Ga substituting for W in amorphous W2N, mean over sites; RPBE on r²SCAN geometries (remark: not checked against measurements; a learned potential made the glass; some hops end in hardly any well; only 1 site gave a value; sites were chosen for an easy hop of the host's atom); barrier to hop into a neighbouring W vacancy: 2.02 eV; activation energy of the vacancy hop relative to W's own (barrier difference less binding): -0.88 eV
gas-phase abstraction Ir(acac)(cod) + OH → Ir(CH3C(O)CHC(CH2)O)(cod) + H2O, acac: acetylacetonate, cod: 1,5-cyclooctadiene; PW6B95-D3(BJ)//ωB97X-D3(BJ) (remark: the same calculation in ωB97M-V missed its lab check on activation energies; part of the path wasn't followed, so the barrier may be higher); activation enthalpy at 298 K (from separated reactants, doublet path): -24.5 kJ/mol
second transition state in the aqueous cleavage of the Si-N bond of Si(NH2)3-NHSi(OH)3 (a cluster model of silicon nitride) by acid hydrolysis with H3O⁺, 3 further explicit waters, etchant at 1 mol/L, associative path; at this point: H transfer; B3LYP-D4/C-PCM; Si-N distance (bond to the leaving group): 1.751 Å; magnitude of the imaginary frequency: 425 cm-1
the aqueous conversion of [Co(NH3)2(H2O)4]²⁺ (octahedral, quartet) to [Co(NH3)2(H2O)2]²⁺ (tetrahedral, quartet), balanced by liquid water; r²SCAN-D4/SMD//B3LYP-D4 with no outer waters (remark: not checked against measurements); standard Gibbs energy change at 25 °C: 21.5 kJ/mol
aniline adsorbed on 4H-SiC(0001), with one H on each top Si atom, coverage 1.02 per nm², intact; rev-vdW-DF2//r²SCAN+rVV10 (remark: not checked against measurements); adsorption energy (negative if bound): -0.43 eV
amorphous ternary oxide containing indium and gallium in a mole ratio of 1 to 1, In atom (with a share of the trapped electrons; neighbours O at 2.12, 2.31, 2.34, 2.37 and 2.48 Å; nearest metal In at 2.98 Å; 1.89 Å from the defect) at an O vacancy (charge 0; the missing O was bonded to 3 In; nearest metals In at 1.7 Å, In at 1.9 Å, In at 2.6 Å, Ga at 3.4 Å and Ga at 3.5 Å); DFT-r2SCAN (remark: such values missed their lab check, which had only other elements; a learned potential made the glass); quadrupole coupling C_Q of ¹¹⁵In: -267 MHz; field-gradient asymmetry η: 0.23
monoclinic zirconium dioxide (space group P21/c, No. 14), zirconium-site vacancy (V_Zr), charge -3, spin 1/2, about C1 symmetry, nucleus: Zr with 7 O at 2.06 to 2.28 Å, 4.08 Å from the atom with the most spin; PBEsol on HSE06 geometries (remark: this charge is never the stable one; the isotropic part lacks core polarization); axial ⁹¹Zr hyperfine coupling b (A∥ = a + 2b): -4.22 MHz
Ti-doped 2H-WS2 monolayer (free-standing) with Ti replacing W and a neighbouring adsorbed H atom; dielectric-dependent range-separated hybrid r²SCAN (remark: depends on the cell's size; the same atoms are lower as another defect; such values missed their lab check); transition level above valence band (+1/0): 0.24 eV; transition level below conduction band (+1/0): 2.69 eV; transition level relative to the vacuum level (+1/0): -6.20 eV
gas-phase dissociative electron attachment e⁻ + Si(nBu)Cl3 → SiCl3 + nBu⁻; B2GP-PLYP-D3(BJ)//ωB97X-D3(BJ) (remark: not checked against measurements); thermochemical threshold energy at 0 K: 3.97 eV
one added water molecule (whole or as two hydroxyls) in amorphous In-Ga-Zn oxide (In:Ga:Zn = 1:3:2), at a site beside a void where it rests at charge 0 as two hydroxyls, with O bonded to Zn at 1.94 Å, In at 2.14 Å, Zn at 2.39 Å, and O bonded to Zn at 2.04 Å, In at 2.18 Å, In at 2.42 Å; HSE06 (relaxed in HSE06) (remark: a learned potential made the glass; not checked against measurements, and a related check on crystals missed; one site in one model); energy as two hydroxyls less that as the whole molecule: -0.40 eV
gaseous CHF3, name: trifluoromethane; CCSD(T)//ωB97X-D3(BJ); vertical ionization energy: 14.98 eV; adiabatic ionization energy: 13.70 eV
InGaZnO4 in a low-density amorphous state at 4.75 g/cm³, Ga atom (neighbours O at 1.82, 1.84 and 1.88 Å; H at 1.73 Å; nearest metal Zn at 2.96 Å; 1.7 Å from the defect) at an O vacancy holding one H (charge +1; as H on metal; the missing O was bonded to 2 Ga and 1 Zn; nearest metals Ga at 1.7 Å, Ga at 1.9 Å, Zn at 2.3 Å, Ga at 3.6 Å and In at 3.8 Å); r²SCAN ΔSCF (remark: not checked against measurements; a learned potential made the glass; without the cell's charged background, about 0.2 eV higher per unit of positive charge); core-level Ga 2p binding-energy shift (relative to its element's mean in the defect-free film): 0.57 eV
fcc Ir(110) with an O coverage of 15.1 atoms/nm², randomly deposited and annealed, mean of 2 samples, 125 Å² surface cell; LAK + Boltzmann transport (remark: the same calculation in r2SCAN missed its lab check); diffuseness 1 - p of electron scattering (share of drift momentum lost, 0 if specular): 0.931; added resistivity times thickness per surface of a thick film (averaged over current directions): 6.60 μΩ cm nm; added resistivity times thickness per surface of a thick film (current along [1-10]): 5.19 μΩ cm nm; added resistivity times thickness per surface of a thick film (current along [001]): 8.01 μΩ cm nm
clean Cu(111) single-crystal surface, ordered monolayer of the alkyne C10H18 (R-C≡CH → RCC* + ½ H2, R = octyl); rev-vdW-DF2 (remark: this kind of calculation missed its lab check); packing density with the lowest energy per molecule (out of 3.64, 4.55 and 5.21): 3.64 molecules/nm²
gas-phase silylation Si(CH3)3(N(CH3)2) + Si2H6 → CH3Si(CH3)2SiH3 + SiH3N(CH3)2; transition-state theory with Eckart tunneling on ωB97M-V//ωB97X-D3(BJ) (remark: not checked against measurements); log10 of the reaction probability per collision (100 °C, high-pressure limit): -31.6; log10 of the reaction probability per collision (200 °C, high-pressure limit): -26.4; log10 of the reaction probability per collision (300 °C, high-pressure limit): -23.0; log10 of the reaction probability per collision (400 °C, high-pressure limit): -20.6
polar orthorhombic (Pca2_1) Hf0.5Zr0.5O2, Al on 6.25% of cation sites, Gd on 6.25% of cation sites, compensating O vacancies on 3.12% of O sites, stress-free, one quasi-random Hf14Zr14Al2Gd2O62 cell, single domain, axis 1 the long one and 3 along the polarization as counted from fluorite; r²SCAN+rVV10 (remark: functionals disagree widely); clamped-ion piezoelectric constant e33: 0.55 C/m²; internal-strain part of the piezoelectric constant e33: -2.87 C/m²
La-substituted m-phase HfO2 (P21/c) with a La cation fraction of 6.25% and a compensating O-vacancy fraction of 1.56%, clamped to the polar phase's (001) plane at -3% biaxial strain, in its own lowest orientation, one quasi-random Hf30La2O63 cell; HSE06 on r²SCAN+rVV10 geometries (remark: not checked against measurements); calculated band gap (counting any defect levels): 5.2 eV
the reaction CH3NCH* → CH3NC* + H* on Ru/Si-terminated CsCl-type RuSi(110); RPBE//rev-vdW-DF2 (remark: not checked against measurements); reaction energy (each species adsorbed separately): -0.08 eV
amorphous Al2O3 with 7.2 OH per nm², O atom (in a molecule with no bond to the surface; bonded to Ru; one of 4 alike) of intact adsorbed RuO4, coverage 0.90 per nm²; r²SCAN ΔSCF on r²SCAN+rVV10 geometries (remark: its lab check passed, but had no case like this; one small patch, and a learned potential made the glass; the surface is metastable, as it has a lower form); initial-state part of the O 1s shift (relative to the substrate's own line): 2.59 eV
Rh(CH2CHCH)(CO)2 adsorbed on Rh(211); r²SCAN+rVV10//rev-vdW-DF2 (remark: the same calculation in rev-vdW-DF2 missed its lab check; the slab's lower magnetic state isn't used); formation energy (against Rh(s), CH4(g), H2O(g) and H2(g)): 4.25 eV
aqueous etch step in which water breaks the Si-O bond of the Al-silicate cluster Si(OH)3-OAl(OH)2(H2O) with the aid of H3PO4, 3 further explicit waters, etchant at 1 mol/L, associative path; ωB97M-V/SMD//B3LYP-D4 (remark: this method missed its lab check; the metal has fewer neighbors than in many solids, so may react far more easily than its film; the metal may hold too few waters; forms with a further bridge, which can be much lower, were left out); Gibbs energy barrier at 25 °C (largest rise from the reactants or any minimum reached first): 74.1 kJ/mol; log10 of the Eyring rate per bond in s⁻¹ (25 °C, 1 mol/L of etchant): -0.2
aqueous cleavage of the Si-O bond of Si(OH)2-O in the ring Si(OH)2O(SiH2O)3 (a cluster model of SiO2) by water (helped by H3PO4), 3 further explicit waters, etchant at 1 mol/L, associative path; ωB97M-V/SMD//B3LYP-D4 (remark: this method missed its lab check); Gibbs energy barrier at 25 °C (largest rise from the reactants or any minimum reached first): 93.9 kJ/mol; log10 of the Eyring rate per bond in s⁻¹ (25 °C, 1 mol/L of etchant): -3.7; log10 of the second-order Eyring rate constant per bond in L mol⁻¹ s⁻¹ (25 °C, dilute limit): -3.7
the (32-54) twin boundary in hcp Ru; DFT-PBEsol (remark: the same calculation in r2SCAN missed its lab check); grain boundary energy: 2.313 J/m²
rock-salt MgO supercell with 2 of its 16 Mg atoms replaced by Be, one quasi-random cell, stress-free, space group Cm, pseudocubic axes a ≤ b ≤ c; DFT (LDA) (remark: the same calculation in PBEsol on the r2SCAN+rVV10 structure missed its lab check); optical permittivity along a: 3.14; optical permittivity along b: 3.14; optical permittivity along c: 3.16
gas-phase dissociative electron attachment e⁻ + InCl(NMe3) → In(NMe3)⁻ + Cl; PBE0-D3(BJ)//ωB97X-D3(BJ) (remark: not checked against measurements); thermochemical threshold energy at 0 K: 4.40 eV
the gas-phase ion-pair formation e⁻ + GaCl2(OH) → GaCl(OH)⁺ + Cl⁻ + e⁻; r²SCAN-D4//ωB97X-D3(BJ) (remark: not checked against measurements); thermochemical threshold energy at 0 K: 8.67 eV
niobium tetratelluride (NbTe4) (space group P4/mcc, No. 124), r2SCAN structure; r²SCAN + SOC (remark: without dispersion, so weakly bound layers or chains may lie too far apart); mean Fermi velocity: 4.49 ×10⁵ m/s
2H-MoSe2 (space group P63/mmc), H on Se's site, with the pure elements as reservoirs; rev-vdW-DF2 with HSE06 band edges (remark: not checked against measurements); formation energy with Fermi level in mid gap: 2.56 eV; most stable charge with Fermi level in mid gap: 0.00 e
bare Pt(111), ordered monolayer of the thiol C8H18S (R-SH → RS* + ½ H2, R = octyl), 3.75 molecules per nm², 1 per cell; rev-vdW-DF2 (remark: this kind of calculation missed its lab check); monolayer thickness (from the uncoated surface's top atom to the molecules', not counting H): 8.7 Å
polar orthorhombic (Pca2_1) HfO2, Gd on 6.25% of cation sites, Ce on 3.12% of cation sites, compensating O vacancies on 1.56% of O sites, stress-free, one quasi-random Hf29Gd2CeO63 cell, uniform polarization reversal with the polar and spacer layers swapping roles; r²SCAN+rVV10 (remark: another path to the same state is lower; 4f levels left out); volume per cation site (at the transition state): 35.68 Å³; calculated band gap (at the transition state): 2.2 eV
gas-phase dissociative electron attachment e⁻ + Hf(vinyl)Cl3 → HfCl3⁻ + C2H3; CCSD(T)//ωB97X-D3(BJ) (remark: not checked against measurements); thermochemical threshold energy at 0 K: 2.27 eV
*CH3CN → *CH2CN + *H over Co(0001); rev-vdW-DF2 (remark: this method missed its lab check); activation barrier from the adsorbed reactant: 0.87 eV; energy of the transition state relative to the gas-phase reactant: -0.92 eV